DFT (r2SCAN) run on Na4Cd3In (P-4m2) finished: resistivity at 300 K of a square wire 8 nm wide in r2SCAN, with any correction for spin-orbit coupling = 35.4 μΩ cm, Drude lifetime of the electrons at 300 K in r2SCAN, with any correction for spin-orbit coupling = 10.2 fs, phonon-limited resistivity at 77 K by Ziman's formula in r2SCAN, with any correction for spin-orbit coupling = 4.56 μΩ cm, plasma energy in r2SCAN, with any correction for spin-orbit coupling = 4.84 eV, rise of the phonon-limited resistivity with temperature at 300 K in r2SCAN, with any correction for spin-orbit coupling = 0.341 % per K, ratio of the highest to the lowest resistivity by direction in r2SCAN, with any correction for spin-orbit coupling = 1.38
DFT (r2SCAN) run on Y4Mg3Rh2 (P2/m) finished: resistivity at 300 K of a square wire 8 nm wide in r2SCAN, with any correction for spin-orbit coupling = 51.6 μΩ cm, Drude lifetime of the electrons at 300 K in r2SCAN, with any correction for spin-orbit coupling = 9.9 fs, phonon-limited resistivity at 77 K by Ziman's formula = 9.32 μΩ cm, plasma energy in r2SCAN, with any correction for spin-orbit coupling = 3.14 eV, rise of the phonon-limited resistivity with temperature at 300 K in r2SCAN, with any correction for spin-orbit coupling = 0.352 % per K, ratio of the highest to the lowest resistivity by direction in r2SCAN, with any correction for spin-orbit coupling = 1.56
DFT (r2SCAN) run on ScNiB2 (Pnma) finished: resistivity at 300 K of a square wire 8 nm wide in r2SCAN, with any correction for spin-orbit coupling = 27.6 μΩ cm, Drude lifetime of the electrons at 300 K in r2SCAN, with any correction for spin-orbit coupling = 18.5 fs, phonon-limited resistivity at 77 K by Ziman's formula in r2SCAN, with any correction for spin-orbit coupling = 1.12 μΩ cm, plasma energy in r2SCAN, with any correction for spin-orbit coupling = 3.45 eV, rise of the phonon-limited resistivity with temperature at 300 K in r2SCAN, with any correction for spin-orbit coupling = 0.487 % per K, ratio of the highest to the lowest resistivity by direction in r2SCAN, with any correction for spin-orbit coupling = 1.70
DFT (r2SCAN) run on V3Mo3Si2 (R32) finished: resistivity at 300 K of a square wire 8 nm wide in r2SCAN, with any correction for spin-orbit coupling = 53.7 μΩ cm, Drude lifetime of the electrons at 300 K = 12.8 fs, phonon-limited resistivity at 77 K by Ziman's formula in r2SCAN, with any correction for spin-orbit coupling = 3.03 μΩ cm, plasma energy in r2SCAN = 3.10 eV, rise of the phonon-limited resistivity with temperature at 300 K in r2SCAN, with any correction for spin-orbit coupling = 0.406 % per K, ratio of the highest to the lowest resistivity by direction in r2SCAN, with any correction for spin-orbit coupling = 1.08